{"compound": "monoclinic Ga2O3", "system": "H-O pair (H_i–O_i), charge +1, on the O site with 3 Ga at 1.84 to 1.94 Å, atom: Ga with 4 O at 1.81 to 1.95 Å, 2.2 Å from the defect", "method": "r²SCAN ΔSCF", "remark": "such values missed their lab check, which had only other elements", "Ga 2p BE shift referenced to the same crystallographic site in the pristine host [eV]": 0.74, "Ga 2p core-level shift with respect to the site-averaged pristine bulk value [eV]": 0.79, "Ga 2p initial-state CLS vs. the equivalent site in defect-free bulk [eV]": 0.75, "core-hole screening component of the gallium 2p XPS chemical shift vs. the same crystallographic site in the defect-free crystal [eV]": -0.01}
{"compound": "amorphous InGaZnO4", "system": "Ga atom (with a share of the trapped electrons; neighbours O at 1.94, 1.95 and 1.97 Å; nearest metal Zn at 2.44 Å; 1.47 Å from the defect) at an O vacancy holding one H (charge -1; as H on metal; the missing O was bonded to 3 In and 1 Ga; nearest metals Ga at 1.5 Å, Zn at 1.9 Å, Ga at 2.2 Å, Zn at 3.2 Å and Ga at 3.3 Å)", "method": "HSE06 ΔSCF on r²SCAN geometries", "remark": "not checked against measurements; a learned potential made the glass; metals trap two of the electrons, and in HSE06 such forms are almost never as stable as charge +1; without the cell's charged background, about 0.2 eV higher per unit of positive charge", "core-electron binding energy shift ΔCEBE of Ga 2p from the Ga mean in the defect-free film [eV]": -0.28}